Calculated properties

B1 indium nitride, (001) surface plane, 7.0 Å film by rev-vdW-DF2 (remark: doubtful: it includes the strain energy of another functional's geometry) -> surface energy per unit area 0.94 J/m^2
TiZr₂HfN₄ (P2/m, no. 10), W on the Zr site (site 2 of 2), 1 in 8 by DFT-PBE -> density of states within about 0.4 eV of the Fermi energy 0.358 states/eV per atom
vanadium dioxide, (100)-oriented film, about 11 Å thick, with S for the outermost O by vdW-DF2 -> work function Φ 5.98 eV
Be2BrCl3 (Cm) by DFT (LDA) -> conduction-band effective mass 0.34 mₑ
Nb₃Ta₂N₅ (P6̄m2, no. 187), neutral N monovacancy (site 1 of 3), 40-atom cell by DFT-PBE -> density of states within about 0.4 eV of the Fermi energy 0.206 states/eV per atom
BaPSe3 (P21/c), (010) surface, 4.1 Å film by PBE+D3 (remark: doubtful: it includes the strain energy of another functional's geometry) -> surface energy per unit area 0.50 J/m^2
tantala (C2/m, no. 12) by HSE06@PBE -> computed max. energy gap near E_F 5.014 eV, computed gap between the highest occupied and lowest unoccupied levels 5.014 eV; vs experimental value: Ta2O5 (phase not stated): band gap 3.9 eV
Ga₂In₂AsSb₃ (P1, no. 1), neutral In-on-Ga antisite defect (next to 1 As and 3 Sb), 32-atom cell, from the pure elements by r²SCAN+D4 (remark: doubtful: it includes the strain energy of another functional's geometry) -> energy of formation -0.02 eV
TaWN2 (P3m1) by DFT-PBEsol -> density of states within about 0.2 eV of the Fermi energy 0.757 states/eV per atom, mean magnitude of the group velocity on the Fermi surface 2.740 10⁵ m/s
WNb (Pm, no. 6) by revPBE -> computed E_gap 0.00 eV
Al₃PN₂ (Cmc2₁, no. 36), (110) surface plane, 5.0 Å film by PBE0@PBE -> ionization potential (IP) 6.84 eV
chromium monoboride, (001)-oriented film, about 9 Å thick by optB86b-vdW -> magnetic moment per atom 0.19 μB/atom
AlBN₂ (P3m1, no. 156) by DFT-PBE -> lattice parameter along the a axis 2.870 Å, lattice constant c 4.682 Å
WSTe (R3m, no. 160), ultrathin sheet, 1 layer by optB88-vdW -> computed smallest direct gap 1.481 eV
GaAl2P2As (Imm2), (010) surface, 17.8 Å film by PET-MAD-S 1.6 (machine-learned potential) -> surface energy per unit area 1.03 J/m^2
SnTiSe₄ (C2/m, no. 12), ultrathin sheet, 1 layer by rev-vdW-DF2 -> density of states within about 0.2 eV of the Fermi energy 0.240 states/eV per atom